According to HSE06 on r²SCAN geometries, an O atom (bonded to 3 In and 1 Ga; 3.79 Å from the defect) at an O vacancy with one H 3.1 Å away (charge -1; as H on metal; the missing O was bonded to 4 In; the metals nearest to the vacant site are In at 1.7 Å, In at 1.9 Å, In at 2.2 Å, In at 3.1 Å and In at 3.7 Å) in amorphous 10:1:1 indium-gallium-zinc oxide (remark: such values missed their lab check; a learned potential made the glass; it may ionize in a larger cell; metals trap two of the electrons, and in HSE06 such forms are almost never as stable as charge +1) has an electric quadrupole coupling constant C_Q of the O-17 nucleus of -2.08 MHz. According to LAK on r²SCAN geometries, an O atom (bonded to 2 In and 1 Ga; 3.55 Å from the defect) at an O vacancy (charge +2; the missing O was bonded to 1 In and 2 Ga; nearest metals Ga at 1.7 Å, In at 2.3 Å, Ga at 2.9 Å, Ga at 3.0 Å and In at 3.5 Å) in amorphous 3:2:1 indium-gallium-zinc oxide (remark: such values missed their lab check; a learned potential made the glass) has an electric quadrupole coupling constant C_Q of the O-17 nucleus of 5.44 MHz.